Q: What does r2SCAN+rVV10 with HSE06 band edges give for the RbErO<sub>2</sub>(0001)/ScVO<sub>4</sub>(100) interface (remark: 4f levels left out)?
A: The valence offset (film less substrate) is 3.05 eV and the conduction offset (film less substrate) is 4.00 eV.

Task: estimate the r2SCAN+rVV10 result for a film of SrMg<sub>2</sub>As<sub>2</sub>(0001) on CuPN<sub>2</sub>(100).
Answer: work of separation 2.44 J/m², shortest distance across 2.04 Å and interface dipole -1.74 eV

Task: estimate the r2SCAN+rVV10 with HSE06 band edges result for the cubic TiN (100)/rhombohedral BaSnF6 (11-20) contact (remark: this method failed a lab check: a barrier's change between two metals on one substrate).
Answer: electron barrier 1.01 eV and hole barrier 6.74 eV

Task: estimate the r2SCAN+rVV10 with HSE06 band edges result for the TlInSe<sub>2</sub>(110)/WSe<sub>2</sub>(0001) interface.
Answer: valence offset (film less substrate) 0.521 eV and conduction offset (film less substrate) 0.0543 eV